- LiBaAl3N4 (I4/m): DD-r²SCANH with spin-orbit coupling calculated energy band gap 3.98 eV
- Li₂CdSiS₄ (C2): DFT-HSE06 calculated energy band gap 3.13 eV [experiment: Li2CdSiS4 (orthorhombic, Pmn21): band gap 3.76 eV]
- Sc2TeO6 (P321): r²SCAN+rVV10 calculated energy band gap 3.73 eV
- AuVO₃ (Pbcm): DFT-HSE06 calculated energy band gap 1.05 eV